Simulation summary

| Formula | Symmetry | Method | Net moment [μB/atom] |
|---|---|---|---|
| Na<sub>4</sub>FeO<sub>3</sub> | Cc | r2SCAN+U | 0.0 |
| Sr<sub>3</sub>V<sub>2</sub>O<sub>6</sub> | P-1 | r2SCAN+U | 0.0 |
| SrMnO<sub>2</sub>I | Cmcm | r2SCAN+U | 0.0 |
| AgBiF<sub>5</sub> | C2/c | DFT (r2SCAN) | 0.0 |
| Ag<sub>2</sub>Ru<sub>2</sub>O<sub>7</sub> | C2/m | DFT (r2SCAN) | 0.0 |
| InVF<sub>4</sub> | C2/c | r2SCAN+U | 0.0 |
| Y<sub>8</sub>CN<sub>3</sub> | R-3m | r2SCAN+rVV10 | 0.0 |
| NiPt<sub>8</sub> | I4/mmm | DFT (r2SCAN) | 0.3 |